Calculated properties

the gas-phase dissociative ionization e⁻ + HfEtCl3 → HfEtCl2⁺ (rearranged) + Cl + 2 e⁻ by ωB97M-V//ωB97X-D3(BJ) (remark: not checked against measurements) => E_th (thermochemical, 0 K) 12.16 eV
amorphous Al2O3 surface bearing 7.2 OH groups per nm², reaction C4H10O3P* + H* → BuPO3H2 at a full inhibitor layer of butylphosphonic acid (bound by BuPO3H2 + OH* → PC4H10O3* + H2O; 5.4 per nm²), A = 1.11 nm² per cell by ωB97M-V//r²SCAN+rVV10 (remark: r2SCAN+rVV10 missed its lab check on layers' densities and losses; one patch of a glass that a learned potential made; other bonds change too; the slab has a lower form) => overall reaction energy to the desorbed, non-interacting products 1.05 eV
W(110) with 3.5 Cl/nm² on the terrace, etch step *WCl3 + *Cl → WCl4(g) (the W is an adatom, and takes Cl from the terrace), surface area of 1.13 nm² per cell by RPBE//r²SCAN+rVV10 (remark: not checked against measurements; a structure isn't fully relaxed; the open-shell product is less sure) => energy change on desorption of the gaseous product 3.41 eV
the gas-phase ion-pair formation e⁻ + MoF4 → MoF3⁺ + F⁻ + e⁻ by ωB97M-V//ωB97X-D3(BJ) (remark: not checked against measurements) => E_th (thermochemical, 0 K) 10.69 eV
V_O–H complex near the a-Al2O3/a-InGa3Zn2O8 interface, within non-crystalline Al2O3, 5.2 Å from interface no. 1 by HSE06 (remark: one site in one model; a metastable level; the passivant doesn't stay bonded at the defect; this method missed its lab check) => Fermi level above the amorphous InGa3Zn2O8 VBM at which charge states +2 and +1 have equal formation energy 1.13 eV
zinc blende AlN doped with 16.7% Er on the cation sites, fully relaxed, single Al40Er8N48 SQS by r²SCAN+rVV10 => mean Bader charge on Al atoms 2.48 e, mean Bader charge on Er atoms 1.87 e, mean Bader charge on N atoms -2.38 e
Zn/Sn co-substituted wurtzite AlN with cation-site fractions of 8.33% Zn and 8.33% Sn, unstressed single-domain crystal, disorder represented by a single Al40Zn4Sn4N48 quasirandom cell by r²SCAN+rVV10 => e33^clamped-ion -0.47 C/m2, e33 − e33^(0), with e33^(0) the clamped-ion term 2.03 C/m2, clamped-ion component C33 of the elastic tensor 455 GPa
lone Ti atom on a substrate-free pristine 1T-PtS2 single layer, at its landing site by r²SCAN+rVV10 => Q_B(Ti) 1.71 e, Hirshfeld magnetic moment of Ti 0.00 Bohr magnetons, total magnetisation 0 Bohr magnetons, minimum Ti–S separation 2.32 angstrom, minimum Ti–Pt separation 2.59 angstrom
α-quartz SiO2(0001) with 9.7 geminal silanols per nm², etch step (*O)2SiF2 + HCl(g) + H2O(g) → (*O)SiClF2 + *OH + H2O(g) (HCl breaking the Si-O back bond, with H2O as the proton's relay), 1.44 nm² cell by RPBE//r²SCAN+rVV10 (remark: r2SCAN+rVV10 missed its lab check on barriers; a better way to the gas may need less; a higher saddle may lie on the way; a lower adsorbed state, with the proton already passed, may exist; the saddle covers only a later part of the step) => overall activation energy (maximum energy rise from any state to any later state, desorption included) 2.24 eV
oxygen vacancy (V_O) close to the interface between amorphous Al2O3 and amorphous SiO2, interface 1, depth 2.6 Å into a-Al2O3, 3 aluminum neighbors by r²SCAN (remark: one site in one model; the same calculation in HSE06 missed its lab check) => U_eff (q = 0) 1.94 eV
perovskite CaTiO3, (110) film at 0% biaxial strain, space group P-1, pseudocubic axes a ≤ b, single domain at 0 K and fixed strain by PBEsol (remark: the same calculation in r2SCAN+rVV10 missed its lab check; a very soft mode makes the permittivity uncertain normal to the film; functionals disagree over twofold along one direction; r2SCAN+rVV10 overestimates undoped CaTiO3's permittivity) => orientationally averaged static dielectric constant 1300, out-of-plane ε(0) 1230, ε_s along a 570, total (electronic + ionic) dielectric constant along b 2180, static k value in the c direction 1170
Ta(CH3O)N* + CH3O* formation from Ta(CH3O)2N* on the (10-11) plane of ε-TaN with a terminating N layer by RPBE//rev-vdW-DF2 (remark: an earlier saddle may be higher) => activation energy from the adsorbed reactant 0.89 eV
the reaction Rh(cyclo[CH2CHCHCHCHCH])(MeCp)* → Rh(MeCp)* + cyclo[CH2CHCHCHCHCH]* on Rh(111) by rev-vdW-DF2 (remark: the barrier may be too low, as DFT didn't follow the whole path; the barrier may be far too high, as the path may not begin at the reactant's lowest pose) => r(Rh···C) of the scissile bond in the transition structure 2.42 angstrom, TS imaginary mode frequency with a frozen slab (absolute value) 81 1/cm, net adsorbate charge at the transition state from Bader analysis -0.20 e, ZPVE correction to the forward barrier height -0.04 eV
amorphous In-Ga-Zn-O (In:Ga:Zn = 10:1:1), metal with a share of the trapped electrons at an O vacancy holding one H (charge -1; with two electrons trapped on metals) by HSE06 ΔSCF on r²SCAN geometries (remark: not checked against measurements; a learned potential made the glass; most sites may ionize in a larger cell; some sites include a lasting rearrangement of the glass; most sites are probably less stable than at charge +1) => site-to-site variation (1σ) in the In 3d core-level shift across the 11 sites where the atom in question is In 0.34 eV
amorphous In-Ga-Zn-O (In:Ga:Zn = 1:2:1), O atom (bonded to 2 Ga and 1 Zn; to 1 In and 2 Ga without the defect; 2.58 Å from the defect) at an O vacancy (charge +2; the missing O was bonded to 2 Ga and 1 Zn; nearest metals Zn at 2.2 Å, Ga at 2.3 Å, Ga at 2.6 Å, Zn at 3.3 Å and Zn at 3.5 Å) by r²SCAN (remark: not checked against measurements; a learned potential made the glass; without the cell's charged background, about 0.2 eV higher per unit of positive charge; with the core hole its sign may differ) => initial-state ΔBE(O 1s) vs. the O mean in the defect-free film -0.46 eV, O 1s binding energy shift in the initial-state approximation, relative to the same atom without the defect -0.43 eV
CCN* dissociation to CN* and C* over Si-terminated tetragonal WSi2 (112) by optB88-vdW//rev-vdW-DF2 (remark: the same calculation in rev-vdW-DF2 missed its lab check) => activation energy from the adsorbed reactant 1.60 eV
amorphous In-Ga-Zn oxide (In:Ga:Zn = 2:1:1), O atom (bonded to 1 In, 2 Ga and 1 Zn; 3.51 Å from the defect) at interstitial H (charge +1; as a hydroxyl; nearest metals In at 2.6 Å, In at 2.7 Å, In at 2.7 Å, Zn at 2.8 Å and Ga at 3.2 Å) by HSE06 on r²SCAN geometries (remark: such values missed their lab check; a learned potential made the glass; the sign means little, as η is near 1) => ¹⁷O quadrupolar coupling constant C_Q 2.75 MHz
a-Si3N4 surface bearing 4.3 NH2 groups and 4.3 NH groups per nm², reaction N-H* + MoO2Br2 → N-MoO2Br* + HBr at a full inhibitor layer of acetylacetone (enol) (bound by Hacac + NH2* → C5H7O2* + NH3; 3.4 per nm²), less one molecule per cell,, A = 1.16 nm² per cell by r²SCAN+rVV10 (remark: not checked against measurements; from a constrained structure, not a true saddle; its edge-sharing tetrahedra may be unusually reactive; one patch of a glass that a learned potential made; the products lie above the transition state; the slab has a lower form) => apparent barrier (transition state vs. separated reactants) 0.09 eV, shift of the transition-state energy by the inhibitor, inhibited less uninhibited surface, each at its best site 0.91 eV
Hf(NEtMe)4 adsorbed on a free monolayer of MoS2, with one top S in 16 missing, molecular adsorption, coverage 0.72 nm⁻² by r²SCAN+rVV10 (remark: the gap nearly closes, so it's sensitive to the cell and method) => smallest interatomic distance between non-bonded adsorbate H and surface S atoms 2.80 angstrom, maximum adsorption-induced Hf–N bond length change -0.018 angstrom, maximum adsorption-induced C–H bond length change 0.010 angstrom
oxygen vacancy in amorphous mixed In–Zn oxide, metal ratio In:Zn = 1:3, E_F at CBM, ½O2 as reference state, 153-atom structure no. 5 by HSE06 (relaxed in HSE06) (remark: a learned potential made the glass; not checked against measurements) => formation energy E^f[X^q] of the lowest-energy site, q = +2 2.12 eV, formation energy E^f[X^q] of the lowest-energy site, q = 0 2.11 eV
the aqueous cleavage of the Si-O bond of SiF2-O in the ring SiF2O(SiH2O)4 (a cluster model of SiO2) by water (helped by H3PO4), 3 further explicit waters, etchant at 1 mol/L, associative path by ωB97M-V/SMD//B3LYP-D4 (remark: this method missed its lab check; in ωB97M-V/SMD it lies below a neighboring minimum, so is no barrier from that side) => ΔG‡(TS2, H transfer) measured from the separated reactants at 25 °C 44.6 kJ/mol
Os [P63/mmc], substrate-free layer, 1.19 nm thick, parallel to the (10-10) plane, conduction along [0001] at 300 K, 10 layers of atoms, each face ending in Os and cut 0.79 Å above the layer beneath by r²SCAN (remark: not checked against measurements; magnetic here, unlike the bulk, perhaps spuriously; functionals differ widely on its moments) => ballistic Landauer conductance per unit width at μ − E_F = -0.2 eV 16.9 G₀/nm, ballistic Landauer conductance per unit width at μ − E_F = -0.1 eV 15.6 G₀/nm, ballistic Landauer conductance per unit width at μ − E_F = +0.1 eV 15.2 G₀/nm, ballistic Landauer conductance per unit width at μ − E_F = +0.2 eV 14.9 G₀/nm
polar Pca2₁ phase of Hf0.5Zr0.5O2 with 12.5 cat.% Ga and 12.5 cat.% Ta, 0 GPa, Hf12Zr12Ga4Ta4O64 quasirandom supercell, single configuration, single domain, 1-axis on the long axis, 3-axis on the polarization vector as defined from cubic fluorite by r²SCAN (remark: not checked against measurements; the polar phase is strongly distorted; uncertain, as one strain is very soft) => piezoelectric modulus d31 -20.4 pm/V, piezoelectric modulus d32 -3.2 pm/V, piezoelectric modulus d15 -19.3 pm/V, piezoelectric modulus d24 8.1 pm/V
Mo adatom on free-standing monolayer h-BN by r²SCAN+rVV10 (remark: the conduction band edge is a weakly bound state; such values missed their lab check) => (+1/0) defect level below the bottom of the conduction band 4.23 eV